First-principles data

- BeO (space group F-43m), +1% biaxial strain in the (110) plane: PBEsol E(ε) − E(0) 1.817 meV per atom, mean in-plane stress σ_∥ (positive = tensile) 5.068 GPa
- wurtzite ZnTe (space group P63mc), uniaxial strain ∥ [0001]: +1.5%: r²SCAN+D3(BJ) E(ε) − E(0) 1.581 meV per atom, uniaxial normal stress (compression negative) 1.421 GPa
- Mg6NiPtPd4 (space group I4/mmm), +0.8% uniaxial strain along [001]: MACE-MPA-0 (machine-learned potential) (remark: doubtful: it relaxed to a cell whose proportions differ from the given one's by over 8%) E(ε) − E(0) 0.107 meV per atom, uniaxial normal stress (compression negative) 0.265 GPa
- perovskite RuYO3, under biaxial strain of +2.4% in the (010) plane: MACE-MPA-0 (machine-learned potential) E(ε) − E(0) 12.32 meV per atom, mean in-plane stress σ_∥ (positive = tensile) 6.906 GPa
- ordered GeS0.5Se1.5 (space group Cm), under biaxial strain of -3.6% in the (001) plane: PBEsol+D3(BJ) E(ε) − E(0) 18.47 meV per atom, mean in-plane stress σ_∥ (positive = tensile) -3.327 GPa
- W3MoS5Se3 (space group P3m1), +1.6% uniaxial strain along [11-20], other dimensions held: CHGNet 0.3.0+D3(BJ) (machine-learned potential) E(ε) − E(0) 1.894 meV per atom, uniaxial normal stress (compression negative) 2.056 GPa
- RbCs2AsF6 (space group Fm-3m), uniaxial strain ∥ [110]: +1.6%: r²SCAN E(ε) − E(0) 0.417 meV per atom, uniaxial normal stress (compression negative) 0.401 GPa
- InP, -2.25% (110) biaxial strain, out-of-plane dimension fixed: LDA E(ε) − E(0) 13.64 meV per atom, mean in-plane stress σ_∥ (positive = tensile) -4.068 GPa
- Cd2ZnMgTe4 (space group Cm), under biaxial strain of +1.5% in the (010) plane: PET-MAD-S 1.6 (machine-learned potential) E(ε) − E(0) 3.243 meV per atom, mean in-plane stress σ_∥ (positive = tensile) 1.043 GPa
- AlGaS2Se (space group Cm), under biaxial strain of -0.5% in the (100) plane: SG4 E(ε) − E(0) 0.379 meV per atom, mean in-plane stress σ_∥ (positive = tensile) -0.437 GPa
- PbHf2C (space group P63/mmc), under biaxial strain of -1.5% in the (0001) plane: PET-MAD-S 1.6 (machine-learned potential) E(ε) − E(0) 6.485 meV per atom, mean in-plane stress σ_∥ (positive = tensile) -3.972 GPa
- InSb (space group Cmcm), under biaxial strain of +3.6% in the (010) plane: SevenNet-0 (machine-learned potential) (remark: doubtful) E(ε) − E(0) 14.48 meV per atom, mean in-plane stress σ_∥ (positive = tensile) 1.972 GPa